DD-r2SCANH run on C8H4N2S2 [P21/c, no. 14], at 4 GPa finished: calculated E_g^dir = 4.309 eV
DFT-r2SCAN run on Ni2PdSn2 [P3m1], +1.5% biaxial strain in the (0001) plane finished: lattice parameter along the a axis = 4.291 Å, c = 5.224 Å, crystal density = 9.192 g/cm^3, average nearest-neighbor distance = 2.551 Å, minimum distance from Sn to its nearest neighbors = 2.481 Å, longest center-to-vertex distance in the Sn coordination polyhedron = 2.891 Å
DFT-HSE06 run on ordered NbS1.5Te0.5, nanosheet, -0.8% uniaxial strain along a shortest lattice vector finished: DOS near E_F (about ±0.2 eV) = 0.417 states/eV per atom, energy relative to the unstrained structure = 0.466 meV atom⁻¹, in-plane uniaxial stress (+ tensile, − compressive) = -0.557 N/m
SG4 run on TaNi3AlGa [Pmmm, no. 47] finished: DOS near E_F (about ±0.4 eV) = 0.676 states/eV per atom